| compound | space group | case | theory | result |
|---|---|---|---|---|
| trigonal MoRuIrO6 (molybdenum ruthenium iridium oxide) | P3m1, #156 | +1% (0001) biaxial strain | PET-OMat-S (machine-learned potential) | softest optical mode frequency at q = 0 (negative if unstable) 144.1 1/cm |
| tetragonal NaMgBiO4 (sodium magnesium bismuth oxide) | I-4, #82 | under 20 GPa pressure | DFT (r2SCAN) | softest optical mode frequency at q = 0 (negative if unstable) 71.56 1/cm |
| tetragonal CaMg2H6 (calcium magnesium hydride) | P4/mmm, #123 | - | AM05+SOC | softest optical mode frequency at q = 0 (negative if unstable) 155.9 1/cm |
| hexagonal Ti2InP (titanium indium phosphide) | P6_3/mmc, #194 | - | DFT (PBEsol) | softest optical mode frequency at q = 0 (negative if unstable) 67.22 1/cm |
| rhombohedral In2Ga3Al2Sb7 (indium gallium aluminum antimonide) | R3m, #160 | - | PET-MAD-S 1.6 (machine-learned potential) | softest optical mode frequency at q = 0 (negative if unstable) 23.46 1/cm; average lattice thermal conductivity at room temperature 12.13 W/m·K; basal-plane (⊥ c) lattice thermal conductivity at room temperature 13.88 W/m·K; κL along the c axis at room temperature 8.657 W/m·K; Tr(κL)/3 at room temperature with zero isotopic mass variance 12.27 W/m·K |
| tetragonal Hg2STe | I-42d, #122 | at the lattice parameters of Cd2STe | DFT (PBEsol) | softest optical mode frequency at q = 0 (negative if unstable) 18.18 1/cm |
| orthorhombic CdZn3O4 (cadmium zinc oxide) | Pmm2, #25 | - | PET-OMat-S+D3(BJ) (machine-learned potential) | softest optical mode frequency at q = 0 (negative if unstable) 68.18 1/cm; average lattice thermal conductivity at room temperature 15.87 W/m·K; Tr(κL)/3 at room temperature with zero isotopic mass variance 16.90 W/m·K |
| hexagonal yttrium dialuminide | P6/mmm, #191 | -2% (0001) biaxial strain | MACE-MPA-0 (machine-learned potential) | softest optical mode frequency at q = 0 (negative if unstable) 138.8 1/cm |